DFT results

Task: estimate the r2SCAN+rVV10, for the best-conducting or the mean polarisation result for orthorhombic Th₂CsSe₆ in Immm.
Answer: interband onset energy (interband ε₂ = 1, best-conducting or average polarisation) 1.54 eV and energy of the first plasmon for the polarisation of highest conductivity or averaged over polarisations 11.61 eV

Task: estimate the r2SCAN result for cubic GaAu₂Mg in Fm-3m.
Answer: Fermi velocity (RMS average) 12.47 10⁵ m/s

Q: What does r2SCAN give for orthorhombic VBe₂O₃F₃ in I2₁2₁2₁?
A: The formation energy from the elements is -3.02 eV atom⁻¹.

Q: What does phonons alone in r2SCAN, at 300 K give for hexagonal ZnBaSi in P6₃/mmc?
A: The electron mean free path λ at room temperature (r2SCAN) is 9.5 nm.

Task: estimate the r2SCAN result for TaWSi in P-62m.
Answer: net magnetic moment μ 0.00 μ_B/atom

Task: estimate the r2SCAN result for orthorhombic PtMgCa in Pnma.
Answer: ωp,min over all directions 4.11 eV, maximum plasma frequency over all directions 4.48 eV, Fermi velocity (RMS average) 6.77 10⁵ m/s, product of bulk resistivity and electron mean free path 19.2 10⁻¹⁶ Ω m², ρ × λ (best axis) 17.0 10⁻¹⁶ Ω m² and resistivity × electron MFP, worst axis 21.0 10⁻¹⁶ Ω m²

Task: estimate the r2SCAN result for double perovskite ScCa₂SbO₆.
Answer: density 4.68 g cm⁻³, energy above the convex hull of competing phases -54 meV atom⁻¹ and crystal binding energy relative to isolated atoms 5.74 eV atom⁻¹

Q: What does HSE06 give for trigonal ZrSeS in P-3m1?
A: The calculated electronic band gap is 1.32 eV.
Experimentally, it has a band gap of 1.46 eV (single crystal, n-type, approximate).

Task: estimate the HSE06 result for orthorhombic strontium fluoride (SrF₂) in Pnma.
Answer: ε∞ 2.23, lowest optical phonon frequency 54 cm-1 and frequency of the highest phonon mode 414 cm-1
Experiment gives SrF2 (fluorite, Fm-3m) an electronic permittivity of 2.07 (80 K).

Q: What does r2SCAN+rVV10 give for orthorhombic AuCa in Cmcm?
A: The charge-current spin polarization Pj (majority spin positive) is 0.0 %, the Fermi velocity (RMS average) is 5.98 10⁵ m/s, the ωp,min over all directions is 4.05 eV, the product of bulk resistivity and electron mean free path is 13.8 10⁻¹⁶ Ω m², the ρ × λ (best axis) is 9.9 10⁻¹⁶ Ω m² and the resistivity × electron MFP, worst axis is 19.3 10⁻¹⁶ Ω m².

Task: estimate the HSE06 result for tetragonal lanthanum oxytelluride (La₂O₂Te) in I4/mmm.
Answer: calculated electronic band gap 2.82 eV

Task: estimate the r2SCAN+U result for cubic manganese tetrafluoride (MnF₄) in P4₃32.
Answer: maximum magnetic moment on an individual atom 2.36 μB, magnetisation μ0M 0.43 T and magnetic energy difference ΔE = E_other − EFM (lowest-energy other order) 1 meV per magnetic atom